First-principles data

B on Be's site in wurtzite BeO [P63mc] (net spin 1 μB at charge -2 and 0 μB at charge -3, in a metastable form at charge -3) was studied in DFT-r2SCAN (remark: it has rearranged away from the named sites; one charge is never the lowest (negative U); such values missed their lab check), where its energy released on relaxing charge state -2 from the equilibrium geometry of charge state -3 to its own equals 2.04 eV, its Huang–Rhys S of the final charge state -2 after a vertical transition at the geometry of charge state -3 equals 32, its accepting-mode phonon energy ħΩ for charge state -2, along the -2/-3 configuration coordinate equals 58 meV, its energy released on relaxing charge state -3 from the equilibrium geometry of charge state -2 to its own equals 1.86 eV, its Huang–Rhys S of the final charge state -3 after a vertical transition at the geometry of charge state -2 equals 27 and its accepting-mode phonon energy ħΩ for charge state -3, along the -2/-3 configuration coordinate equals 61 meV.